Within LDA+SOC, La$_2$SnI$_2$ in R$\bar{3}$m, rhombohedral (remark: doubtful: it includes the strain energy of another functional's geometry) is found to have a ΔE$_f$ of -1.36 eV atom⁻¹.
HgZnSe$_2$ in Pmc2$_1$, orthorhombic was studied in r2SCAN meta-GGA, where its ΔE$_f$ equals -0.53 eV atom⁻¹.
Mg$_3$RuPd$_2$InGe$_2$ in Amm2, orthorhombic was studied in AM05 (remark: doubtful: it includes the strain energy of another functional's geometry), where its ΔE$_f$ equals -0.42 eV atom⁻¹.
Ni$_3$Pt$_2$Ag in Cm, monoclinic was studied in SevenNet-0 (machine-learned potential), where its ΔE$_f$ equals 0.09 eV atom⁻¹.